First-principles data

compound	symmetry	theory	remark	total magnetic moment per atom [μ_B/atom]
RaSm63	Fm-3m	r2SCAN	4f moments left out	0.00